Compound & Space group & Case & experiment & Theory & Remark & Result \\
\hline
hexagonal YCo$_3$B$_2$ & P6/mmm & at p = 15 GPa & YCo3B2 (P6/mmm) at ambient pressure: band gap = 0 eV (a metal, no gap) & HSE06 & - & calculated E$_{gap}$ 0.00 eV \\
hexagonal Ti$_3$FeIrGa$_3$ & P-6 & - & - & AM05 & - & density of electronic states g(E) within roughly 0.4 eV on either side of the Fermi level 0.573 states/eV per atom \\
monoclinic Sr$_3$CaZn$_2$N$_3$Cl$_3$ & Cm & - & - & r2SCAN & - & K$_0$ 51 GPa \\
triclinic ordered Sn$_{0.625}$Ge$_{0.375}$ & P1 & - & - & PBEsol & - & ΔE$_f$ 0.09 eV/atom \\
TaNb2Mo2Rh & I4mm & - & - & r2SCAN & - & lowest optical-branch frequency at the BZ center (negative for an imaginary mode) 70.58 cm^-1 \\
cubic HfPt$_3$ & Pm-3m & in the TiPt$_3$ lattice & - & r2SCAN & - & density of electronic states g(E) within roughly 0.2 eV on either side of the Fermi level 0.056 states/eV per atom; directionally averaged bare plasma frequency 2.365 eV; direction-averaged resistivity scaling figure of merit (ρ$_{0λ}$) 80.35 10⁻¹⁶ Ω m² \\
hexagonal Ti$_2$TaB$_6$ & P6/mmm & - & - & PBEsol & - & ΔE$_f$ -1.03 eV/atom \\
rhombohedral Ca$_2$IrNi & R3m & - & - & r2SCAN+D3(BJ) & - & lowest optical-branch frequency at the BZ center (negative for an imaginary mode) 129.1 cm^-1 \\
rhombohedral ordered In$_{0.5}$Ga$_{0.5}$S & R3m & in the InGaSe$_2$ lattice & - & HSE06+D3(BJ) & without LO-TO splitting & top zone-centre optical mode 320 cm^-1 \\
rhombohedral EuOH & R-3m & under biaxial strain of -4.5% in the (0001) plane & - & PBEsol+SOC & - & calculated E$_{gap}$ 0.00 eV \\
monoclinic Tl$_2$GeSeTe & P2$_1$/m & - & - & HSE06 & - & calculated direct band gap 0.973 eV \\
tetragonal Li$_2$Al$_2$SiGe & P-4m2 & - & - & PBE0 & doubtful: it includes the strain energy of another functional's geometry & mixing enthalpy with respect to F-43m LiAlGe and F-43m LiAlSi 0.101 meV per atom \\
tetragonal Fe$_8$Co$_2$GaSn & I4/mmm & - & - & HSE06 & doubtful: it relaxed to a cell whose proportions differ from the given one's by over 8% & calculated E$_{gap}$ 0.00 eV \\
rhombohedral BaCaTi$_2$O$_6$ & R3 & - & - & HSE06 & doubtful: it includes the strain energy of another functional's geometry & mixing enthalpy with respect to R-3 CaTiO$_3$ and R-3 BaTiO$_3$ 9.407 meV per atom \\
rhombohedral SrCu$_2$Ag$_3$ & R3m & - & - & PBEsol+D3(BJ) & - & ΔE$_f$ 0.06 eV/atom \\
rhombohedral Mg$_2$HfTiO$_6$ & R3 & - & - & MACE-MPA-0 (machine-learned potential) & - & K$_0$ 150 GPa \\
monoclinic TaVSi$_2$ & P2/m & - & - & PET-OMAD-S (machine-learned potential) & - & volume 14.1 Å³/atom \\
tetragonal Au$_2$HgGeTe$_4$ & I-42m & - & - & r2SCAN+SOC & - & density of electronic states g(E) within roughly 0.2 eV on either side of the Fermi level 0.110 states/eV per atom \\
rhombohedral Nb$_2$WAl$_3$ & R-3m & - & - & r2SCAN & - & bulk resistivity at room temperature 61.7 μΩ-cm \\
tetragonal BaMnGe & P4/nmm & under biaxial strain of -2% in the (100) plane & - & r2SCAN & - & mean NN distance 2.856 Å; shortest Ba–neighbor distance in the first coordination shell 3.410 Å; maximum distance from Ba to its first-shell neighbors 3.660 Å; (100) out-of-plane strain 0.083 % \\
rhombohedral SnTl$_2$Se$_2$O$_8$ & R-3m & - & - & WC & - & volume 16.1 Å³/atom \\
orthorhombic ZrMn$_2$Co$_2$Cu & Imm2 & - & - & PBEsol & not the ground state & volumetric mass density 8.543 g/cm3; mean NN distance 2.422 Å; cell parameter a 4.541 Å; b lattice parameter 4.851 Å; length of lattice vector c 6.750 Å; average distance d$_{avg}$ from Co to the 6 nearest atoms 2.387 Å \\
Pb4SnSe2Te3 & R3m & -3% biaxial strain in the (0001) plane & - & PBEsol & - & volume 30.0 Å³/atom \\
HfZr2Ga3Al6 & Fmmm & - & - & LDA & - & density of electronic states g(E) within roughly 0.4 eV on either side of the Fermi level 0.331 states/eV per atom \\
trigonal LaScNi$_2$Al$_2$ & P-3m1 & - & - & MACE-MPA-0 (machine-learned potential) & - & volume 19.2 Å³/atom \\
hexagonal molybdenum mononitride & P6$_3$/mmc & - & - & SevenNet-0 (machine-learned potential) & without LO-TO splitting & top zone-centre optical mode 516 cm^-1 \\
monoclinic LuScTa$_2$O$_8$ & P2 & - & - & PET-OMAD-S (machine-learned potential) & - & transverse wave speed c$_T$ in a polycrystalline solid 2.568 km s⁻¹; Debye characteristic temperature from elastic data 374.2 K \\
orthorhombic WRuAg$_2$ & Cmcm & - & - & PET-MAD-S 1.6 (machine-learned potential) & - & volume 16.2 Å³/atom \\
orthorhombic TaIrRhNi & Pmmm & - & - & r2SCAN & - & electron-phonon coupling strength λ 0.309; electron mean free path λ (300 K) 6.949 nm \\
BaBiAsO6 & P312 & - & - & LDA & - & low-frequency dielectric constant 12.0 \\
YCuSnS3 & Ama2 & - & - & PBEsol & - & cell parameter a 10.09 Å; b lattice parameter 12.68 Å; length of lattice vector c 3.880 Å; volumetric mass density 4.914 g/cm3; mean NN distance 2.447 Å \\
tetragonal TiSiC$_2$ & P-4m2 & at p = 6 GPa & - & LDA & - & volume 11.1 Å³/atom \\